Computed values

According to r2SCAN, a substitutional Al impurity (Ge or Si site) at the Si₀.₇₅Ge₀.₂₅-on-Si(110) interface (1.19×10¹⁴ atoms/cm²) (remark: the alloy is an ordered stand-in) has an energy relative to the main interface site (in place of Si, in the second atomic layer of Si0.75Ge0.25) of 0.00 eV, an energy relative to the main interface site (in place of Ge, in the interior of Si0.75Ge0.25) of 0.01 eV and an energy relative to the main interface site (in place of Si, in the interior of Si0.75Ge0.25) of -0.02 eV. At the HSE06 level, Sn in place of Ge at the interface of GaAs on Ge(110) (1.46×10¹⁴ per cm²) shows an energy relative to the main interface site (in place of Ge, in the interior of Ge) of 0.09 eV, an energy relative to the main interface site (in place of Ge, in the second atomic layer of Ge) of 0.08 eV and an energy relative to the main interface site (in place of Ge, in the first atomic layer of Ge) of 0.00 eV. At the r2SCAN level, interstitial H at the Pt(311)/GaN(10-10) interface (2.02×10¹⁴ atoms/cm²) (remark: the contact is strongly strained; a lone dopant may differ; an idealized interface; this method failed its lab check on Si and Ge) shows an energy relative to the main interface site (as an interstitial, in the interior of GaN) of 3.39 eV, an energy relative to the main interface site (as an interstitial, in the interface) of 0.00 eV, an energy relative to the main interface site (as an interstitial, in the interior of Pt) of 1.70 eV and an energy relative to the main interface site (in place of Pt, in the interior of Pt) of 1.65 eV. According to HSE06, a substitutional Zn impurity (Ge or Si site) at the Si₀.₅Ge₀.₅-on-Si(111) interface (1.95×10¹⁴ atoms/cm²) (remark: the alloy is an ordered stand-in) has an energy relative to the main interface site (in place of Si, in the interior of Si) of 0.53 eV, an energy relative to the main interface site (in place of Si, in the first atomic layer of Si0.5Ge0.5) of 0.01 eV, an energy relative to the main interface site (in place of Si, in the second atomic layer of Si0.5Ge0.5) of 0.00 eV and an energy relative to the main interface site (in place of Si, in the interior of Si0.5Ge0.5) of -0.06 eV. At the HSE06 level, interstitial F at the GaAs/Ge(110) interface (1.46×10¹⁴ atoms/cm²) shows an energy relative to the main interface site (as an interstitial, in the interior of Ge) of 0.27 eV, an energy relative to the main interface site (as an interstitial, in the interface) of 0.00 eV and an energy relative to the main interface site (as an interstitial, in the interior of GaAs) of 0.15 eV. According to HSE06, Te_Ge at the GaAs/Ge(110) heterointerface (1.46×10¹⁴ atoms/cm²) has an energy relative to the main interface site (in place of Ge, in the interior of Ge) of 0.30 eV and an energy relative to the main interface site (in place of Ge, in the first atomic layer of Ge) of 0.00 eV. At the HSE06 level, N_Ge or N_Si at the Si₀.₅Ge₀.₅/Ge(001) heterointerface (1.55×10¹⁴ atoms/cm²) (remark: another sort of site lies lower; the alloy is an ordered stand-in) shows an energy relative to the main interface site (in place of Ge, in the interior of Ge) of 0.50 eV, an energy relative to the main interface site (as an interstitial, in the interface) of -0.96 eV and an energy relative to the main interface site (in place of Si, in the second atomic layer of Si0.5Ge0.5) of 0.00 eV. According to HSE06, Ir replacing Ti at the interface between C49-TiSi₂(131) and Si(111) (1.3×10¹⁴ atoms/cm²) (remark: another sort of site lies lower; an idealized interface; the same calculation in r2SCAN failed its lab check) has an energy relative to the main interface site (in place of Si, in the first atomic layer of Si) of -0.33 eV, an energy relative to the main interface site (in place of Ti, in the first atomic layer of C49-TiSi2) of 0.00 eV and an energy relative to the main interface site (in place of Ti, in the interior of C49-TiSi2) of 2.44 eV.